First-principles data

[r2SCAN+rVV10] t-phase ZrO2 (P42/nmc) doped with 3.12% Y (cation-site basis) and 1.56% Cl (anion-site basis), fully relaxed, single Zr31YO63Cl SQS (remark: the tetragonal cell is distorted, and is tetragonal only on average; the cell is held, and may deform if free): effective infrared-active mode frequency = 203 1/cm
[r2SCAN+rVV10] P42/nmc tetragonal HfO2 containing 6.25% lanthanum and 6.25% phosphorus on the metal sites, fully relaxed, single Hf28La2P2O64 SQS (remark: the tetragonal cell is distorted, and is tetragonal only on average; the cell is held, and may deform if free): effective infrared-active mode frequency = 167 1/cm